DFT results

DFT (LDA) run on TiMoC2 in R-3m finished: average DOS within approximately ±0.2 eV of the Fermi level = 0.342 states/eV per atom, mean carrier speed at the Fermi energy = 5.153 10⁵ m/s
DFT-PBE run on Zr2PdZn, thin film exposing the (110) face, thickness: approx. 10 Å finished: average DOS within approximately ±0.2 eV of the Fermi level = 1.235 states/eV per atom
DFT (LDA) run on B2 NiAl in Pm-3m, (110) surface, 4.1 Å film finished: average DOS within approximately ±0.2 eV of the Fermi level = 0.701 states/eV per atom
optB88-vdW run on NbAl12 (001) in Im-3, #204, thickness t = 7.6 Å finished: average DOS within approximately ±0.2 eV of the Fermi level = 0.391 states/eV per atom
DFT-PBE run on Ni2GeSi in Pmc21 finished: average DOS within approximately ±0.2 eV of the Fermi level = 0.284 states/eV per atom
DFT-PBE run on δ′-LiAl3 in Pm-3m, #221 finished: average DOS within approximately ±0.2 eV of the Fermi level = 0.306 states/eV per atom, mean carrier speed at the Fermi energy = 12.15 10⁵ m/s
DFT-PBE run on TiTaSi4 (110) in F222, #22, thickness t = 8.3 Å finished: average DOS within approximately ±0.2 eV of the Fermi level = 0.522 states/eV per atom
revPBE run on ZrTiCoSi2 (100) in I-4m2, #119, thickness t = 7.5 Å finished: average DOS within approximately ±0.2 eV of the Fermi level = 0.679 states/eV per atom, spin polarisation near the Fermi level = -16.36 %, largest single-site spin moment (m_max) = 0.775 Bohr magnetons
DFT (r2SCAN) run on vanadium disulfide in P-3m1, #164, atomically thin sheet, 2L finished: average DOS within approximately ±0.2 eV of the Fermi level = 0.680 states/eV per atom
DFT (LDA) run on WPtNi (100) in Imm2, #44, thickness t = 6.8 Å finished: average DOS within approximately ±0.2 eV of the Fermi level = 0.862 states/eV per atom
DFT (r2SCAN) run on delta′-niobium nitride in P6_3/mmc, #194 finished: average DOS within approximately ±0.2 eV of the Fermi level = 0.180 states/eV per atom, mean carrier speed at the Fermi energy = 4.567 10⁵ m/s
rev-vdW-DF2 run on 1T-TiSe2 in P-3m1, sheet, 3 layers finished: average DOS within approximately ±0.2 eV of the Fermi level = 0.271 states/eV per atom
WC run on TiFe, (110) film, about 12 Å thick, with Ru for the outermost Fe finished: average DOS within approximately ±0.2 eV of the Fermi level = 0.627 states/eV per atom
DFT-PBEsol run on platinum ditelluride (11-20) in P-3m1, #164, thickness t = 6.1 Å (remark: doubtful) finished: average DOS within approximately ±0.2 eV of the Fermi level = 0.472 states/eV per atom
DFT-PBE run on Fe2CoNi (110) in P4/mmm, #123, thickness t = 6.2 Å finished: average DOS within approximately ±0.2 eV of the Fermi level = 0.963 states/eV per atom, largest single-site spin moment (m_max) = 2.925 Bohr magnetons
rSCAN run on WGeSi, thin film exposing the (110) face, around 9 angstroms thick, outermost germanium swapped out for tin finished: average DOS within approximately ±0.2 eV of the Fermi level = 0.656 states/eV per atom
DFT (LDA) run on ordered MnSe0.5Te0.5 in P4mm, #99, atomically thin sheet, 2L finished: average DOS within approximately ±0.2 eV of the Fermi level = 0.652 states/eV per atom, spin polarisation near the Fermi level = 47.34 %, largest single-site spin moment (m_max) = 1.583 Bohr magnetons
DFT-PBEsol run on LiNiCdIn in F-43m, #216 finished: average DOS within approximately ±0.2 eV of the Fermi level = 0.384 states/eV per atom, mean carrier speed at the Fermi energy = 8.654 10⁵ m/s
DFT-PBE run on ScVSi4 in F222, #22 finished: average DOS within approximately ±0.2 eV of the Fermi level = 0.421 states/eV per atom
DFT-PBE run on bcc potassium finished: average DOS within approximately ±0.2 eV of the Fermi level = 0.744 states/eV per atom, mean carrier speed at the Fermi energy = 8.272 10⁵ m/s
optB88-vdW run on PtCu3 in Pm-3m, (111) surface, 10.8 Å film finished: average DOS within approximately ±0.2 eV of the Fermi level = 0.365 states/eV per atom
vdW-DF-C09 run on Ti2Ga (10-10) in P6_3/mmc, #194, thickness t = 3.9 Å finished: average DOS within approximately ±0.2 eV of the Fermi level = 2.053 states/eV per atom
DFT-PBEsol run on MoAl5 (10-10) in P6_322, #182, thickness t = 8.5 Å finished: average DOS within approximately ±0.2 eV of the Fermi level = 0.529 states/eV per atom
DFT-PBE run on Pd in Fm-3m, (111) surface, 6.8 Å film finished: average DOS within approximately ±0.2 eV of the Fermi level = 2.540 states/eV per atom
DFT-PBEsol run on Hf4PtCd (100) in C2/m, #12, thickness t = 16.9 Å finished: average DOS within approximately ±0.2 eV of the Fermi level = 1.092 states/eV per atom
DFT-PBEsol run on NbCrGe in P-62m, (10-10) surface, 17.4 Å film (remark: doubtful) finished: average DOS within approximately ±0.2 eV of the Fermi level = 0.737 states/eV per atom
DFT-PBE run on ordered PtGe0.5Si0.5 in Pmn2_1, #31 finished: average DOS within approximately ±0.2 eV of the Fermi level = 0.234 states/eV per atom
DFT (r2SCAN) run on CuAsS, thin film exposing the (001) face, around 11 angstroms thick, outermost arsenic swapped out for silver (remark: doubtful) finished: average DOS within approximately ±0.2 eV of the Fermi level = 0.070 states/eV per atom
DFT-PBEsol run on NaYBi (100) in I4/mmm, #139, thickness t = 9.6 Å finished: average DOS within approximately ±0.2 eV of the Fermi level = 0.824 states/eV per atom
DFT-PBE run on TaW in Cmmm, (100) surface, 11.3 Å film finished: average DOS within approximately ±0.2 eV of the Fermi level = 1.108 states/eV per atom
WC run on ordered Sr0.5Ca0.5Ni2As2 (010) in C2/m, #12, thickness t = 4.1 Å finished: average DOS within approximately ±0.2 eV of the Fermi level = 0.560 states/eV per atom
r2SCAN+D3(BJ) run on KHg2 (110) in Imma, #74, thickness t = 10.8 Å (remark: doubtful) finished: average DOS within approximately ±0.2 eV of the Fermi level = 0.475 states/eV per atom